Calculated properties

RbH2PO4 [P21] / r²SCAN / density ρ 2.86 g/cm3 / energy above the lowest-energy combination of other phases 7 meV atom⁻¹ / cohesive energy 4.47 eV/atom; vs lab value: RbH2PO4 (I-42d): density = 2.858 g/cm³ (298 K)
Ni1 P4 Si3 [C2] / GGA-PBE / density ρ 3.12 g/cm3 / energy above the lowest-energy combination of other phases 35 meV atom⁻¹ / cohesive energy 4.27 eV/atom / electronic DOS g(EF) 0.03 per eV per atom
V1 Zn3 [Pm-3m] / GGA-PBE / density ρ 7.34 g/cm3 / energy above the lowest-energy combination of other phases -22 meV atom⁻¹ / cohesive energy 2.23 eV/atom / electronic DOS g(EF) 0.49 per eV per atom
B8 Ca1 Mn3 O16 [P1] / r2SCAN+U / density ρ 3.79 g/cm3 / energy above the lowest-energy combination of other phases 41 meV atom⁻¹
Ca1 Cd1 Pb1 [P-62m] / r²SCAN / density ρ 7.18 g/cm3 / energy above the lowest-energy combination of other phases 8 meV atom⁻¹ / cohesive energy 2.50 eV/atom / electronic DOS g(EF) 0.18 per eV per atom
Fe3 Sb1 [P63/mmc] / GGA-PBE / density ρ 8.42 g/cm3 / energy above the lowest-energy combination of other phases 98 meV atom⁻¹ / cohesive energy 4.27 eV/atom / electronic DOS g(EF) 0.52 per eV per atom
Cr1 F1 O1 [Pmn21] / r2SCAN+U / density ρ 4.58 g/cm3 / energy above the lowest-energy combination of other phases 47 meV atom⁻¹
La1 Os1 P2 Pt1 [P4/nmm] / r²SCAN / density ρ 11.18 g/cm3 / energy above the lowest-energy combination of other phases 108 meV atom⁻¹ / cohesive energy 5.91 eV/atom / electronic DOS g(EF) 0.57 per eV per atom
RbMgHfF7 [Cmcm] / r²SCAN / density ρ 4.97 g/cm3 / energy above the lowest-energy combination of other phases 6 meV atom⁻¹ / cohesive energy 5.34 eV/atom
LuCmO3 [Cm] / r²SCAN / density ρ 11.04 g/cm3 / energy above the lowest-energy combination of other phases 35 meV atom⁻¹ / cohesive energy 6.97 eV/atom
oldhamite (CaS) / r2SCAN+rVV10 / density ρ 2.62 g/cm3 / energy above the lowest-energy combination of other phases -399 meV atom⁻¹ / cohesive energy 5.13 eV/atom; vs lab value: density = 2.58 g/cm³ (oldhamite, cubic), cohesive energy = 4.85 eV per atom (rock-salt)
Be2 Pt1 Ru1 [Fm-3m] / r²SCAN / density ρ 11.96 g/cm3 / cohesive energy 5.42 eV/atom / electronic DOS g(EF) 0.65 per eV per atom